Calculated properties

DFT-PBEsol gives a neutral S-on-Sn antisite (site 1 of 2) in TiSn2S3Se3 (P3m1) (36-atom cell, from the pure elements) (remark: doubtful: it includes the strain energy of another functional's geometry) a defect formation energy of 1.85 eV.
DFT (LDA) gives a neutral germanium self-interstitial in ordered Ge₀.₆₂₅Si₀.₃₇₅ (Cm) (32-atom cell, Si-rich) (remark: doubtful: it includes the strain energy of another functional's geometry) a defect formation energy of 2.48 eV.
MACE-MPA-0 (machine-learned potential) predicts that a neutral P vacancy (next to 4 In) in In3GaP4 (P-4m2) (under +1.6% of biaxial strain in the (001) plane (on the ordered crystal's own axes), 32-atom cell, from the pure elements) has a defect formation energy of 1.95 eV.
PET-OMat-S (machine-learned potential) predicts that a neutral lithium interstitial in ordered PbZr₀.₅Ti₀.₅O₃ (P4mm) (30-atom cell, from the pure elements) has a defect formation energy of -0.51 eV.
PBE+D4 predicts that a neutral vacant oxygen site in stishovite (SiO₂) (P4₂/mnm) (24-atom cell, Si-rich) has a defect formation energy of 2.43 eV.
SevenNet-l3i5 (machine-learned potential) predicts that neutral antisite aluminum on the antimony sublattice (next to 3 Al and 1 Ga) in ordered Ga₀.₄Al₀.₆As₀.₆Sb₀.₄ (P1) (30-atom cell, from the pure elements) has a defect formation energy of 1.55 eV.
DFT-PBEsol gives a neutral vacant manganese site in MnS (R-3m) (28-atom cell, S-rich) a defect formation energy of -0.39 eV.
DFT (LDA) predicts that neutral antisite germanium on the silicon sublattice (site 7 of 7) in Sn₂Ge₃Si₇ (P3m1) (36-atom cell, from the pure elements) (remark: doubtful: it includes the strain energy of another functional's geometry) has a defect formation energy of -0.08 eV.
AM05 gives a neutral vacant zinc site (site 1 of 2) in ordered Cd₀.₂₅Hg₀.₂₅Zn₀.₅S (P3m1) (under +2.4% of biaxial strain in the (0001) plane, 32-atom cell, from the pure elements) (remark: doubtful: it includes the strain energy of another functional's geometry) a defect formation energy of 3.53 eV.
MACE-MPA-0+D3(BJ) (machine-learned potential) predicts that a neutral vacant phosphorus site in chalcopyrite MgSnP₂ (32-atom cell, from the pure elements) has a defect formation energy of 1.38 eV.
DFT-r2SCAN gives neutral antisite ruthenium on the tantalum sublattice in ordered TiTa₀.₅Nb₀.₅Ru₂ (P4/mmm) (32-atom cell, from the pure elements) (remark: doubtful: it includes the strain energy of another functional's geometry) a defect formation energy of 0.98 eV.
SevenNet-0 (machine-learned potential) predicts that a neutral oxygen interstitial in TaN (P-3m1) (36-atom cell, N-rich) has a defect formation energy of 0.42 eV.
DFT-PBE predicts that a neutral Si vacancy (site 4 of 4) in SnGeSi4N8 (Pm) (28-atom cell, from the pure elements) has a defect formation energy of 10.75 eV.
DFT-PBE predicts that a neutral vacant arsenic site (next to 2 Ga and 2 In) in In₄Ga₃As₇ (P1) (28-atom cell, from the pure elements) (remark: doubtful: it includes the strain energy of another functional's geometry) has a defect formation energy of 2.15 eV.
DFT-r2SCAN gives neutral antisite selenium on the lead sublattice in rock salt PbSe (32-atom cell, Pb-rich) a defect formation energy of 4.57 eV.
SevenNet-l3i5 (machine-learned potential) predicts that a neutral nitrogen interstitial in Ni₂Al₅ (P6₃/mmc) (28-atom cell, Ni-rich) has a defect formation energy of -0.67 eV.
DFT (LDA) gives a neutral vacant oxygen site (next to 1 Hf and 1 Zr) in ordered Hf₀.₇₅Zr₀.₂₅O₂ (I-42m) (24-atom cell, from the pure elements) (remark: doubtful: it includes the strain energy of another functional's geometry) a defect formation energy of 6.93 eV.
DFT-r2SCAN gives neutral antisite tantalum on the arsenic sublattice in TaSiAs (P4/nmm) (24-atom cell, from the pure elements) a defect formation energy of 3.20 eV.
PET-OMat-S (machine-learned potential) gives a neutral gallium self-interstitial in ordered GaSe₀.₂₅S₀.₇₅ (Pm) (32-atom cell, from the pure elements) a defect formation energy of 1.38 eV.
PBE+D3 gives a neutral Si vacancy (site 7 of 7) in Si7C3 (Cm) (30-atom cell, Si-rich) (remark: doubtful: it includes the strain energy of another functional's geometry) a defect formation energy of -0.91 eV.
DFT-PBE gives a neutral Te interstitial in SnGeSb2Te5 (Cm) (36-atom cell, from the pure elements) (remark: doubtful: it includes the strain energy of another functional's geometry) a defect formation energy of 0.96 eV.
DFT-PBE gives a neutral As vacancy (site 4 of 5) in Ga4AlAs5 (R3m) (30-atom cell, from the pure elements) a defect formation energy of 3.09 eV.
PET-OMat-S (machine-learned potential) gives a neutral Cu-on-Pt antisite in PtCu3 (Pm-3m) (32-atom cell, Cu-rich) a defect formation energy of -0.04 eV.
PET-OMat-S (machine-learned potential) gives neutral antisite aluminum on the gallium sublattice (site 2 of 3) in ordered Ga₀.₇₅Al₀.₂₅As (P3m1) (32-atom cell, from the pure elements) a defect formation energy of -0.29 eV.
MACE-MPA-0 (machine-learned potential) gives a neutral vacant tellurium site in BaPbAl₄Te₈ (P422) (28-atom cell, from the pure elements) a defect formation energy of 2.43 eV.
DFT-PBEsol predicts that a neutral oxygen self-interstitial in wurtzite ZnO (36-atom cell, O-rich) has a defect formation energy of 1.76 eV.
PET-OMat-S (machine-learned potential) predicts that a neutral Sn-on-C antisite (next to 3 Si and 1 Sn) in GeSi2C2Sn (P3m1) (24-atom cell, from the pure elements) has a defect formation energy of 0.63 eV.
r²SCAN+rVV10 predicts that a neutral Mo-on-S antisite (next to 3 Mo) in TiMoS4 (P-6m2) (24-atom cell, from the pure elements) (remark: doubtful: it includes the strain energy of another functional's geometry) has a defect formation energy of 4.05 eV.
PBE+D3(BJ) gives neutral antisite sulfur on the selenium sublattice in Pt₃SeS₅ (P3m1) (36-atom cell, from the pure elements) a defect formation energy of -0.23 eV.
r²SCAN+rVV10 gives a neutral germanium self-interstitial in ordered Sn₀.₁₂₅Ge₀.₈₇₅S₀.₁₂₅Se₀.₈₇₅ (Pm) (32-atom cell, from the pure elements) a defect formation energy of 1.82 eV.
DFT-PBE predicts that neutral antisite zinc on the gallium sublattice in InGaZnO₄ (R3m) (28-atom cell, from the pure elements) (remark: doubtful: it includes the strain energy of another functional's geometry) has a defect formation energy of 2.49 eV.
MACE-MPA-0 (machine-learned potential) predicts that a neutral vacant carbon site (next to 4 Si) in ordered Sn₀.₅Si₀.₅C (P3m1) (32-atom cell, from the pure elements) has a defect formation energy of 2.53 eV.